When the (110) surface of HfTiGe2Si2 (F222) (8.6 Å film) is calculated with DFT (PBE), the calculated bandgap is 0.00 eV.

We ran HSE06@PBE on the (010) facet of Ge2STe (Cm) (film thickness 9.9 Å) and found that its calculated bandgap is 0.96 eV.

When Al4HfZrC5 (R3m) is calculated with DFT (PBEsol), the calculated bandgap is 0.00 eV.

When NiIr (P4/mmm) is calculated with DFT (PBE), the calculated bandgap is 0.00 eV.

We ran HSE06 hybrid DFT on a sheet of MnP2SnS6 and found that its calculated bandgap is 2.21 eV.

When CdCuAl4O8 (F-43m) is calculated with DFT (PBEsol), the calculated bandgap is 0.00 eV.

We ran DFT (PBE) on the (010) facet of tantala (Ta2O5) (Pmmn) (film thickness 6.6 Å) and found that its calculated bandgap is 2.02 eV. As measured, bulk Ta2O5 (phase not stated) has a band gap of 3.85 eV (crystalline).

We ran r2SCAN+D4 on CdMgSTe (P3m1) and found that its calculated bandgap is 1.04 eV.